Calculated properties

| Compound | System | Method | Remark | Initial-state Bader charge of Zn (no core hole) [e] | q$_{Bader}$(Zn) with the core hole (hole charge included) [e] | Change in adsorbate Bader electron population from the ground state to the core-hole state (overestimates electron transfer) |
|---|---|---|---|---|---|---|
| trimethylsilylated α-cristobalite SiO$_2$(101) (2.4 OSiMe3/nm², 2.4 OH/nm²) | Zn atom (in a molecule with no bond to the surface; bonded to 2 C) of intact adsorbed ZnEt2, coverage 0.61 per nm² | r2SCAN on r2SCAN+rVV10 geometries | one of several forms of this termination | 0.81 | 1.36 | 0.13 |